Simulation summary

- a free-standing (001) film of 6 cation layers cut from monoclinic (P21/c) ZrO2, 1×2 cell, bare: r2SCAN+rVV10 (remark: not checked against measurements) surface formation energy (mean of both faces) 1.76 J/m2, energy with respect to the bulk monoclinic (P21/c) phase 490.4 meV per cation, vacuum-level difference ΔE_vac between the two sides (absolute value) 0.00 eV
- slab model of the monoclinic HfO2 (110) surface (P21/c, free-standing, 8 cation layers), with 1 × (3 O replaced by 2 N) on each face per 38 Å² cell: r2SCAN on r2SCAN+rVV10 geometries (remark: not checked against measurements) surface formation energy (mean of both faces, relative to the crystal and free NH3 and H2O at 0 K) 3.80 J/m2, ΔE vs. bulk m-phase (P21/c) and free NH3 and H2O at 0 K 1123.5 meV per cation, oxygen-to-nitrogen exchange reaction energy of the bare film with NH3, evolving H2O, per 3 O replaced by 2 N (negative when favoured) 5.058 eV, vacuum-level difference ΔE_vac between the two sides (absolute value) 0.00 eV
- slab model of the monoclinic Hf0.5Zr0.5O2 (001) surface (P21/c, free-standing, 6 cation layers), Hf and Zr in alternate planes, with 2 × (O added as a peroxide) on each face per 27 Å² cell: LDA on r2SCAN+rVV10 geometries (remark: not checked against measurements) surface formation energy (mean of both faces, relative to the crystal and free O2 at 0 K) 1.75 J/m2, E_form from bulk monoclinic P21/c and free molecular O2 at 0 K 484.6 meV per cation, energy of the uncleaved crystal above the bulk monoclinic phase (space group P21/c) 0.3 meV per cation, reaction energy per O added to the bare film as a peroxide from O2 (negative if favourable) -0.129 eV, vacuum-level difference ΔE_vac between the two sides (absolute value) 0.03 eV